| compound | symmetry | theory | result |
|---|---|---|---|
| monoclinic Ca₃(SeO₄)(TeO₃)₂ | #4 | r²SCAN | electron effective mass m_e* at 6° from the (001) normal 1.4 m_e; electron effective mass in a direction tilted 6 degrees from the a axis 3.0 m_e; electron effective mass m_e* along the b direction 3.3 m_e |
| tetragonal DyCuSb₂ | #129 | r²SCAN | number of electrons in occupied 5d states per Dy atom 2.3; centre of gravity of the occupied Dy 5d states with respect to the Fermi energy -2.92 eV; number of electrons in occupied 3d states per Cu atom 9.8; centre of gravity of the occupied Cu 3d states with respect to the Fermi energy -3.25 eV; number of electrons in occupied 5s states per Sb atom 1.6; centre of gravity of the occupied Sb 5s states with respect to the Fermi energy -9.71 eV |